Computed values

Ga2TeSe (space group R3m); rev-vdW-DF2; ΔH_f: -0.42 eV atom⁻¹
Cs2AuI (space group Fm-3m); WC (remark: doubtful: it includes the strain energy of another functional's geometry); ΔH_f: -0.91 eV atom⁻¹
cubic VMo (space group Fd3̄m, no. 227); LDA; ΔH_f: -0.11 eV atom⁻¹
defect chalcopyrite zinc aluminum telluride; GGA-PBEsol; ΔH_f: -0.40 eV atom⁻¹
trigonal CsRbTeF₆ (space group P3, no. 143); LDA (remark: doubtful: it includes the strain energy of another functional's geometry); ΔH_f: -2.59 eV atom⁻¹
orthorhombic Ca₂Pd₄SiGeAs₂ (space group Amm2, no. 38); BEEF-vdW; ΔH_f: -0.72 eV atom⁻¹
orthorhombic SrAgO₂ (space group Cmmm, no. 65); HSE (remark: doubtful: it includes the strain energy of another functional's geometry); ΔH_f: -1.37 eV atom⁻¹
orthorhombic KCuS (space group Cmcm, no. 63); MACE-MPA-0 (machine-learned potential); ΔH_f: -0.71 eV atom⁻¹